compound; case; theory; remark; average formation energy per adsorbate with respect to O₂ gas, 4.1 adsorbates/nm² [eV]
an adlayer of atomic O on Al/Cu-terminated η2-CuAl(001) (axes b < c < a); 1.23 nm² cell; optB88-vdW//rev-vdW-DF2; "not checked against measurements; the surface itself rearranges; lies above a mixture of thinner and denser layers in rev-vdW-DF2"; -4.05